DFT results

Crystal, Space group, Case, Theory, Remark, Result
xifengite (Fe5Si3), -, "Sb substituting for Fe (15-fold site), 1 out of 20", LDA, -, density of states within about 0.4 eV of the Fermi level 0.973 states/eV per atom; spin polarisation near the Fermi level -28.60 %; largest spin moment on one atom 1.693 μB
cubic Cu3Si, Pm-3m, "(111) surface, d_slab = 10.4 Å", OFR2, -, density of states within about 0.2 eV of the Fermi level 0.369 states/eV per atom
NbS2H, -, "P substituting for S in a sheet, 1 out of 18", PBEsol, -, substitution energy 2.50 eV
cubic Fe6NiGaN2, Fm-3m, -, PBEsol, -, density of states within about 0.4 eV of the Fermi level 1.071 states/eV per atom; spin polarisation near the Fermi level -17.90 %; largest spin moment on one atom 1.467 μB
orthorhombic Hg4SeTe3, Pmn21, "neutral interstitial H, 32 atoms per supercell", PBEsol, -, calculated gap between filled and empty levels 0.000 eV
tetragonal PtNi3, I4/mmm, "(100) surface, d_slab = 5.4 Å", r2SCAN+rVV10, -, work function 5.12 eV
tetragonal Sr4Mg3Al, P4/mmm, "neutral antisite Mg on the Sr sublattice (8-fold site), relative to the pure elements, supercell of 32 atoms", BEEF-vdW, doubtful: it includes the strain energy of another functional's geometry, defect formation energy 0.46 eV
cubic V12Mo2SiGe, Fm-3, -, PBEsol+DMFT, -, largest lasting moment of a d shell in the paramagnet 0.173 μB; largest instantaneous moment of a d shell 1.875 μB; mass enhancement of the quasiparticles 1.244
monoclinic Mg2CdHgSeTe3, Pm, -, HSE06, -, hole mass (harmonic mean over directions) 0.393 m_e; energy of mixing from Mg2Cd2SeTe3 and Mg2Hg2SeTe3 in the Pm structure 0.091 meV/atom
orthorhombic La2PdCu, Amm2, "(010) surface, d_slab = 3.9 Å", vdW-DF2, doubtful: it includes the strain energy of another functional's geometry, surface energy 0.76 J/m2
orthorhombic Sc8AsPBi6, Immm, -, r2SCAN, -, density of states within about 0.4 eV of the Fermi level 0.213 states/eV per atom; energy of mixing from Sc4AsBi3 and Sc4PBi3 in the Cmmm structure 0.497 meV/atom
trigonal Co7Cu3, P3m1, -, HSE06, doubtful: the cell isn't fully relaxed, density of states within about 0.4 eV of the Fermi level 0.301 states/eV per atom; spin polarisation near the Fermi level -23.28 %; largest spin moment on one atom 2.155 μB